Simulation summary

1. galena (PbS), neutral sulfur vacancy, 32 atoms per supercell: r2SCAN meta-GGA average outward relaxation of the first-neighbor shell around the defect -0.063 angstrom, largest atomic shift in the host crystal 0.063 angstrom
2. trigonal Sn₃SiGe₄ (P3m1, No. 156), neutral tin on the silicon site, 32 atoms per supercell: DFT (PBE) average outward relaxation of the first-neighbor shell around the defect 0.148 angstrom, largest atomic shift in the host crystal 0.168 angstrom
3. orthorhombic Ta₃Al₅ (Pmmm, No. 47), neutral aluminum vacancy (site 1 of 4), 32 atoms per supercell: r2SCAN meta-GGA average outward relaxation of the first-neighbor shell around the defect -0.024 angstrom, largest atomic shift in the host crystal 0.075 angstrom
4. orthorhombic TaSiCSn (Pmm2, No. 25), neutral tin vacancy, 32 atoms per supercell: DFT (PBE) average outward relaxation of the first-neighbor shell around the defect -0.505 angstrom, largest atomic shift in the host crystal 1.507 angstrom
5. Ge5S2Te3 (Cm), neutral S vacancy (site 1 of 2), 30-atom cell: DFT (PBEsol) average outward relaxation of the first-neighbor shell around the defect -0.107 angstrom, largest atomic shift in the host crystal 0.349 angstrom
6. rhombohedral Hf₂Ti₃CN₄ (R3m, No. 160), neutral titanium on the hafnium site (next to 3 C and 3 N), 40 atoms per supercell: r2SCAN meta-GGA average outward relaxation of the first-neighbor shell around the defect -0.038 angstrom, largest atomic shift in the host crystal 0.045 angstrom
7. monoclinic SnGe₃Si₂N₈ (Pm, No. 6), neutral germanium vacancy (site 3 of 3), 28 atoms per supercell: r2SCAN meta-GGA average outward relaxation of the first-neighbor shell around the defect 0.049 angstrom, largest atomic shift in the host crystal 0.215 angstrom
8. cubic RuNiAl₂ (Fm-3m, No. 225), neutral ruthenium vacancy, 32 atoms per supercell: DFT (PBEsol) average outward relaxation of the first-neighbor shell around the defect -0.068 angstrom, largest atomic shift in the host crystal 0.068 angstrom
9. monoclinic NbAs₂ (C2/m, No. 12), neutral niobium vacancy, 36 atoms per supercell: DFT (PBE) average outward relaxation of the first-neighbor shell around the defect -0.002 angstrom, largest atomic shift in the host crystal 0.114 angstrom
10. monoclinic Sn₃Ge₃N₈ (Pm, No. 6), neutral tin vacancy (site 1 of 3), 28 atoms per supercell: DFT (PBE) average outward relaxation of the first-neighbor shell around the defect 0.047 angstrom, largest atomic shift in the host crystal 0.435 angstrom
11. orthorhombic InGa₂Al₂As₅ (Imm2, No. 44), neutral aluminum vacancy (site 2 of 2), 30 atoms per supercell: DFT-LDA average outward relaxation of the first-neighbor shell around the defect -0.268 angstrom, largest atomic shift in the host crystal 0.357 angstrom
12. γ-Cu₅Zn₈, neutral zinc vacancy (12-fold site), 26 atoms per supercell: DFT (PBE) average outward relaxation of the first-neighbor shell around the defect -0.105 angstrom, largest atomic shift in the host crystal 0.422 angstrom